r²SCAN+rVV10 run on Cs₃Gd₂Br₉ (space group R3̄c), 155Gd Mössbauer spectrum finished: Gd isomer shift relative to the SmPd₃ source = 0.50 mm/s, Gd quadrupole interaction eQV_zz = 2.18 mm/s, zz component of the Gd electric-field-gradient tensor in its principal axis system = 4.94 ×10²¹ V/m², asymmetry parameter of the electric field gradient at Gd = 0.00
r²SCAN+U run on PbCuCo₂F₈ (space group Cmmm) finished: E_form = -2.21 eV/atom